DFT results

CH3CH2I* → CH3CHI* + H* step on the (111) facet of Ir precovered with 1.9 hfac per nm², 1.61 nm² cell, hfac: hexafluoroacetylacetonate | optB88-vdW//rev-vdW-DF2 (remark: the same calculation in rev-vdW-DF2 missed its lab check on clean surfaces' barriers) | activation energy from the adsorbed reactant 0.87 eV | transition-state energy relative to the separately adsorbed products 0.61 eV
reaction Rh(cod)(Cp)* → Rh(cyclo[CH2CH2CHCHCH2CHCHCH])(Cp)* + H* on Rh(211) precovered with 1.1 (Cp) per nm², 1.78 nm² cell, cod: 1,5-cyclooctadiene | RPBE//rev-vdW-DF2 (remark: an adsorbate's ring lies on the surface, and has nearly left its metal; the reactant is unbound in this method, so this means little) | activation energy from the adsorbed reactant 0.60 eV